First-principles data

Crystal & Space group & Case & Theory & Result \\
\hline
Co₅Ir & P4/mmm, no. 123 & - & WC & total magnetic moment per atom 1.34 Bohr magnetons per atom \\
Ga₃AlTeSe₃ & P3m1, no. 156 & (0001) in-plane biaxial strain of +0.5% & HSE06+D3 & calculated band gap 1.32 eV \\